Task: estimate the DFT-PBEsol result for A15 Mo<sub>3</sub>Ir (at 5 GPa).
Answer: DOS within ~0.2 eV of E<sub>F</sub> 1.083 states/eV per atom

Q: What does vdW-DF-cx give for RuB2 (Pmmn) (+1% biaxial strain in the (100) plane)?
A: The DOS within ~0.2 eV of E<sub>F</sub> is 0.208 states/eV per atom, the energy relative to the unstrained structure is 3.523 meV atom⁻¹ and the ⟨σ<sub>∥</sub>⟩ (tension positive) is 6.569 GPa.

Task: estimate the rSCAN result for Ta<sub>2</sub>Si<sub>3</sub>C<sub>5</sub> (No. 156) (-0.75% uniaxial strain along [0001]).
Answer: DOS within ~0.2 eV of E<sub>F</sub> 0.275 states/eV per atom

Task: estimate the hybrid DFT (HSE06) result for PtZn<sub>2</sub>Si (No. 194).
Answer: DOS within ~0.2 eV of E<sub>F</sub> 0.162 states/eV per atom

Task: estimate the hybrid DFT (HSE06) result for Ru<sub>2</sub>Al<sub>3</sub> (No. 139) (-4.5% biaxial strain in the (110) plane).
Answer: DOS within ~0.2 eV of E<sub>F</sub> 0.175 states/eV per atom, energy relative to the unstrained structure 80.27 meV atom⁻¹ and ⟨σ<sub>∥</sub>⟩ (tension positive) -23.73 GPa

Q: What does r2SCAN-L give for Mn<sub>2</sub>RhB<sub>2</sub> (No. 65) (+1.5% shear strain between [010] and [001])?
A: The DOS within ~0.2 eV of E<sub>F</sub> is 0.467 states/eV per atom, the spin polarisation near the Fermi level is -5.97 % and the highest spin magnetic moment among all atomic sites is 2.868 μ_B.

Q: What does DFT (LDA) give for Mo<sub>2</sub>IrNi (No. 123)?
A: The DOS within ~0.2 eV of E<sub>F</sub> is 0.711 states/eV per atom and the average Fermi velocity is 4.261 10⁵ m/s.

Task: estimate the LDA (VWN) result for NbIr (No. 10).
Answer: DOS within ~0.2 eV of E<sub>F</sub> 0.991 states/eV per atom

Q: What does HSE12 give for Hf<sub>2</sub>Mo (No. 63) (+1% uniaxial strain along [010])?
A: The DOS within ~0.2 eV of E<sub>F</sub> is 0.690 states/eV per atom, the energy relative to the unstrained structure is 1.055 meV atom⁻¹ and the uniaxial stress (+ tensile, − compressive) is 1.768 GPa.

Q: What does v2-sregTM give for CaMgSn (No. 129)?
A: The DOS within ~0.2 eV of E<sub>F</sub> is 0.144 states/eV per atom.

Task: estimate the OFR2 result for SrMg<sub>2</sub>PtZn (No. 107).
Answer: DOS within ~0.2 eV of E<sub>F</sub> 0.471 states/eV per atom

Q: What does DFT-PBEsol give for HfAuZn<sub>2</sub> (No. 225)?
A: The DOS within ~0.2 eV of E<sub>F</sub> is 0.546 states/eV per atom, the average Fermi velocity is 4.395 10⁵ m/s, the ħω_p (directional average) is 4.744 eV and the directionally averaged resistivity–mean free path product is 11.25 10⁻¹⁶ Ω m².

Q: What does hybrid DFT (HSE06) give for Sc2PdAu (Fm-3m)?
A: The DOS within ~0.2 eV of E<sub>F</sub> is 0.528 states/eV per atom and the average Fermi velocity is 7.274 10⁵ m/s.

Task: estimate the DFT-PBEsol result for ordered ZnS<sub>0.5</sub>Se<sub>0.5</sub> (No. 141) (at 2 GPa).
Answer: DOS within ~0.2 eV of E<sub>F</sub> 0.287 states/eV per atom

Task: estimate the DFT (r2SCAN) result for Sc<sub>2</sub>NiSb (No. 38).
Answer: DOS within ~0.2 eV of E<sub>F</sub> 0.512 states/eV per atom and average Fermi velocity 3.228 10⁵ m/s

Q: What does LDA (VWN) give for ZrNiCuAl (No. 187)?
A: The DOS within ~0.2 eV of E<sub>F</sub> is 0.636 states/eV per atom.

Task: estimate the MS-PBEl result for MAX-phase V<sub>2</sub>GaC (+1.5% biaxial strain in the (0001) plane).
Answer: DOS within ~0.2 eV of E<sub>F</sub> 0.586 states/eV per atom, energy relative to the unstrained structure 7.074 meV atom⁻¹ and ⟨σ<sub>∥</sub>⟩ (tension positive) 4.007 GPa

Q: What does hybrid DFT (HSE06) give for ZnAu<sub>2</sub>Al (No. 194)?
A: The DOS within ~0.2 eV of E<sub>F</sub> is 0.179 states/eV per atom.

Q: What does PBEsol+SOC give for WReS<sub>3</sub>Te (No. 156)?
A: The DOS within ~0.2 eV of E<sub>F</sub> is 0.382 states/eV per atom.

Task: estimate the rev-vdW-DF2 result for HfGaS (P4/nmm).
Answer: DOS within ~0.2 eV of E<sub>F</sub> 0.379 states/eV per atom

Task: estimate the DFT (r2SCAN) result for AgRh<sub>2</sub>Si (No. 123).
Answer: DOS within ~0.2 eV of E<sub>F</sub> 0.446 states/eV per atom, average Fermi velocity 5.407 10⁵ m/s, ħω_p (directional average) 5.584 eV, ω<sub>p</sub> (basal plane) 6.009 eV, ω<sub>p</sub> ∥ c 4.618 eV and directionally averaged resistivity–mean free path product 10.93 10⁻¹⁶ Ω m²

Q: What does MS-PBEl give for TaRhFe (No. 194)?
A: The DOS within ~0.2 eV of E<sub>F</sub> is 0.549 states/eV per atom.

Q: What does DFT (r2SCAN) give for BaVNiP<sub>2</sub> (No. 119) (+1.6% biaxial strain in the (110) plane, other dimensions held)?
A: The DOS within ~0.2 eV of E<sub>F</sub> is 0.347 states/eV per atom, the spin polarisation near the Fermi level is 53.92 %, the highest spin magnetic moment among all atomic sites is 1.310 μ_B, the energy relative to the unstrained structure is 5.488 meV atom⁻¹ and the ⟨σ<sub>∥</sub>⟩ (tension positive) is 2.709 GPa.

Q: What does optPBE-vdW give for Zr<sub>2</sub>RhZn (No. 225)?
A: The DOS within ~0.2 eV of E<sub>F</sub> is 1.014 states/eV per atom and the average Fermi velocity is 3.235 10⁵ m/s.

Q: What does MN15-L give for Pt<sub>3</sub>Au<sub>2</sub>Cu (No. 164) (-0.5% uniaxial strain along [1-100])?
A: The DOS within ~0.2 eV of E<sub>F</sub> is 0.454 states/eV per atom.

Task: estimate the WC result for gamma′-TiCo<sub>3</sub> (+0.75% biaxial strain in the (001) plane).
Answer: DOS within ~0.2 eV of E<sub>F</sub> 1.120 states/eV per atom, average Fermi velocity 2.395 10⁵ m/s, spin polarisation near the Fermi level -78.04 % and highest spin magnetic moment among all atomic sites 1.169 μ_B

Task: estimate the DFT-PBEsol result for CuAuAgIn (No. 131) (on the lattice of PdAuAgIn).
Answer: DOS within ~0.2 eV of E<sub>F</sub> 0.316 states/eV per atom

Task: estimate the DFT (LDA) result for rock-salt TiN (No. 225) (+1.2% biaxial strain in the (111) plane).
Answer: DOS within ~0.2 eV of E<sub>F</sub> 0.406 states/eV per atom, average Fermi velocity 7.159 10⁵ m/s, ħω_p (directional average) 7.863 eV, ω<sub>p</sub> (basal plane) 7.806 eV, ω<sub>p</sub> ∥ c 7.974 eV and directionally averaged resistivity–mean free path product 5.940 10⁻¹⁶ Ω m²
In experiments on unstrained TiN (Fm-3m), the plasma energy is 7 eV.

Q: What does HISS give for GeZr<sub>3</sub>C<sub>3</sub>Sn (No. 38)?
A: The DOS within ~0.2 eV of E<sub>F</sub> is 0.275 states/eV per atom.

Q: What does optB88-vdW give for CuAuSn (No. 139) (+1.5% uniaxial strain along [110])?
A: The DOS within ~0.2 eV of E<sub>F</sub> is 0.326 states/eV per atom, the energy relative to the unstrained structure is 0.889 meV atom⁻¹ and the uniaxial stress (+ tensile, − compressive) is 0.853 GPa.

Task: estimate the MS1 result for Y<sub>5</sub>Mg (No. 187) (on the lattice of Ca5Mg).
Answer: DOS within ~0.2 eV of E<sub>F</sub> 2.037 states/eV per atom

Q: What does N12 give for HgCu<sub>2</sub>Bi (No. 59)?
A: The DOS within ~0.2 eV of E<sub>F</sub> is 0.339 states/eV per atom.